Simulation summary

hybrid DFT (HSE06) predicts that NaLi2MoF6 (space group R-3, no. 148) (+3% uniaxial strain along [0001], other dimensions held) (remark: without LO-TO splitting) has a maximum zone-center phonon frequency (no LO-TO splitting) of 523 cm^-1.
DFT (LDA) gives RhBr3 (rhodium tribromide) (space group C2/m, no. 12) (at 4 GPa) (remark: without LO-TO splitting) a maximum zone-center phonon frequency (no LO-TO splitting) of 279 cm^-1.
MACE-MPA-0 (machine-learned potential) predicts that ZrCu2Sn (space group P6_3/mmc, no. 194) (remark: without LO-TO splitting) has a maximum zone-center phonon frequency (no LO-TO splitting) of 204 cm^-1.
DFT (r2SCAN) gives CaAuAs (space group P-6m2, no. 187) (+1.5% uniaxial strain along [1-100]) (remark: without LO-TO splitting) a maximum zone-center phonon frequency (no LO-TO splitting) of 183 cm^-1.
hybrid DFT (HSE06) gives Ti2RhPtSi2 (space group P-6m2, no. 187) (on the lattice of Ti2RhPtGa2) (remark: without LO-TO splitting) a maximum zone-center phonon frequency (no LO-TO splitting) of 324 cm^-1.
DFT (r2SCAN) predicts that BaPO3 (space group R3m, no. 160) (remark: without LO-TO splitting) has a maximum zone-center phonon frequency (no LO-TO splitting) of 1267 cm^-1.
DFT (r2SCAN) gives MnGe (manganese monogermanide) (space group P2_13, no. 198) (at 5 GPa) (remark: without LO-TO splitting) a maximum zone-center phonon frequency (no LO-TO splitting) of 311 cm^-1.
PET-MAD-S 1.6 (machine-learned potential) predicts that Rh2PdAl (space group I4/mmm) (remark: without LO-TO splitting) has a maximum zone-center phonon frequency (no LO-TO splitting) of 260 cm^-1.
DFT-PBEsol predicts that AgSnF6 (space group P-1, no. 2) (+1.5% biaxial strain in the (001) plane) (remark: without LO-TO splitting) has a maximum zone-center phonon frequency (no LO-TO splitting) of 580 cm^-1.
DFT (r2SCAN) gives SrCuSeF (space group P4/nmm, no. 129) (remark: doubtful: two programs disagree under PBEsol; without LO-TO splitting) a maximum zone-center phonon frequency (no LO-TO splitting) of 309 cm^-1.
SevenNet-0 (machine-learned potential) predicts that CsRbO2Cl (space group Cm, no. 8) (remark: without LO-TO splitting) has a maximum zone-center phonon frequency (no LO-TO splitting) of 1097 cm^-1.
PET-OMAD-S (machine-learned potential) gives Cu3Au2Sn (space group C2/m) (-3% biaxial strain in the (010) plane) (remark: without LO-TO splitting) a maximum zone-center phonon frequency (no LO-TO splitting) of 188 cm^-1.
SevenNet-l3i5+D3(BJ) (machine-learned potential) gives Zn6S2Te3Se (space group P1, no. 1) (remark: without LO-TO splitting) a maximum zone-center phonon frequency (no LO-TO splitting) of 298 cm^-1.
DFT (r2SCAN) gives BaY2O4 (barium yttrium oxide) (space group Fd-3m, no. 227) (remark: without LO-TO splitting) a maximum zone-center phonon frequency (no LO-TO splitting) of 565 cm^-1.
PET-OMAD-S (machine-learned potential) gives MgZn4Se5 (space group I-4, no. 82) (remark: without LO-TO splitting) a maximum zone-center phonon frequency (no LO-TO splitting) of 285 cm^-1.
DFT (r2SCAN) predicts that Pb7STe6 (space group R-3m, no. 166) (remark: without LO-TO splitting) has a maximum zone-center phonon frequency (no LO-TO splitting) of 185 cm^-1.
MACE-MPA-0 (machine-learned potential) predicts that Mg4RhAg (space group P4/mmm, no. 123) (remark: without LO-TO splitting) has a maximum zone-center phonon frequency (no LO-TO splitting) of 312 cm^-1.
Stillinger-Weber (force field) gives CdHg5S4Te2 (space group P3m1, no. 156) (remark: without LO-TO splitting) a maximum zone-center phonon frequency (no LO-TO splitting) of 356 cm^-1.
DFT-PBEsol gives Nb4Ta3Mo2 (space group P-3m1, no. 164) (remark: without LO-TO splitting) a maximum zone-center phonon frequency (no LO-TO splitting) of 220 cm^-1.
r²SCAN+D3(BJ) predicts that Sb2SSeTe (space group P2_1/m, no. 11) (remark: without LO-TO splitting) has a maximum zone-center phonon frequency (no LO-TO splitting) of 266 cm^-1.
DFT-PBEsol gives Ti2BC (space group Amm2, no. 38) (remark: without LO-TO splitting) a maximum zone-center phonon frequency (no LO-TO splitting) of 691 cm^-1.
PET-MAD-S 1.6 (machine-learned potential) predicts that Rb4SeS5 (space group Cm, no. 8) (remark: without LO-TO splitting) has a maximum zone-center phonon frequency (no LO-TO splitting) of 450 cm^-1.
r²SCAN+D3(BJ) predicts that TaF4 (tantalum tetrafluoride) (space group I4/mmm, no. 139) (remark: without LO-TO splitting) has a maximum zone-center phonon frequency (no LO-TO splitting) of 646 cm^-1.
rVV10 predicts that CrIrTe (space group Cmcm, no. 63) (+1.2% shear strain between [010] and [001]) (remark: without LO-TO splitting) has a maximum zone-center phonon frequency (no LO-TO splitting) of 323 cm^-1.